monoclinic indium gallium zinc oxide [P2/m], O–Al defect pair (O_i–Al_Ga), cation-ordered supercell, global-minimum configuration found per charge state
functional: HSE06
remark: the supercell may bias an open shell's anisotropy; not checked against measurements
hydrostatic strain-induced shift in formation energy for charge state q = +1 at ΔV/V = -1.5%, with EF at the valence band maximum: 173 meV
hydrostatic strain-induced shift in formation energy for charge state q = +1 at ΔV/V = +1.5%, with EF at the valence band maximum: -170 meV
strain-induced shift in formation energy under -2% in-plane biaxial strain on (001), q = +1, EF = E_VBM: -211 meV
strain-induced shift in formation energy under +2% in-plane biaxial strain on (001), q = +1, EF = E_VBM: 197 meV
ΔE^f (q = +1, EF = Ev, σ ∥ [100], ε = -1%): -11 meV
ΔE^f (q = +1, EF = Ev, σ ∥ [100], ε = +1%): 10 meV